Formula, Method, Remark, Result
Cl on O's site in amorphous In-Ga oxide (In:Ga = 1:5), r2SCAN, a learned potential made the glass; not checked against measurements, "standard deviation over sites of the reaction energy of filling the O vacancy (from ½Cl2, charge 0 when empty and +1 when filled, Fermi level at the conduction band minimum) 0.46 eV"
single Cl-for-O substitution in an amorphous oxide with cation composition In:Ga:Zn = 1:1:2, DD-PBE0, a learned potential made the glass; not checked against measurements, "standard deviation over sites of the reaction energy of filling the O vacancy (from ½Cl2, charge +2 when empty and +1 when filled, Fermi level at the conduction band minimum) 0.83 eV"